KHf2(PO4)3 (space group R-3c) by DFT (r2SCAN) => bulk modulus 129 GPa
HfN(100) (Fm-3m)/TaN(100) (Fm-3m) junction by r²SCAN+rVV10 => interface separation energy 3.57 J m-2, shortest interatomic distance across the interface 2.16 angstrom, work function of HfN minus that of TaN -0.901 eV
P-6m2 TaN(10-10) on Im-3m W(110), fit 2 by r²SCAN+rVV10 => interface separation energy 3.63 J m-2, shortest interatomic distance across the interface 2.02 angstrom, work function of TaN minus that of W 0.401 eV
CaSnO3(001) (Pnma)/AlInAs2(100) (P-4m2) [zincblende (110)] junction by r²SCAN+rVV10 => interface separation energy 2.08 J m-2, shortest interatomic distance across the interface 1.81 angstrom, interface dipole barrier -1.30 eV
SrIn2P2(0001) (P63/mmc)/BaSnO3(100) (Pm-3m) junction, fit 2 by r²SCAN+rVV10 => interface separation energy 1.53 J m-2, shortest interatomic distance across the interface 2.12 angstrom, interface dipole barrier 0.427 eV
Pt(111) (Fm-3m)/CaWO4(112) (I41/a) junction, fit 2 by r²SCAN+rVV10 (remark: this method failed a lab check: work of separation) => interface separation energy 0.736 J m-2
Ti2Si (space group I4/mcm) by DFT (r2SCAN) => enthalpy of formation -0.71 eV/atom
OSc4Zr (space group C2/c, No. 15) by DFT (r2SCAN) => density 3.99 g/cm3, energy relative to competing phases 25 meV/atom, crystal binding energy relative to isolated atoms 5.16 eV/atom, D(EF) 0.92 per eV per atom
Ca2Ta2O7(110) (Fd-3m)/Ca2Nb2O7(110) (Fd-3m) junction by r²SCAN+rVV10 => interface separation energy 2.97 J m-2, shortest interatomic distance across the interface 1.86 angstrom, interface dipole barrier 0.0390 eV
Rb2HgO2(001) (I4/mmm)/InP(100) (F-43m) junction by r²SCAN+rVV10 => interface separation energy 0.669 J m-2, shortest interatomic distance across the interface 2.21 angstrom, interface dipole barrier -3.24 eV
Pt3Te4(0001) (R-3m)/SrSb2O6(10-11) (P-31m) contact by r²SCAN+rVV10 with HSE06 band edges (remark: this method failed a lab check: a barrier's change between two metals on one substrate) => n-type Schottky barrier height 1.46 eV, p-type Schottky barrier height 3.39 eV
MoSe2(0001) (P63/mmc)/RbLaO2(0001) (R-3m) junction by r²SCAN+rVV10 => interface separation energy 0.272 J m-2, shortest interatomic distance across the interface 3.42 angstrom, interface dipole barrier 2.52 eV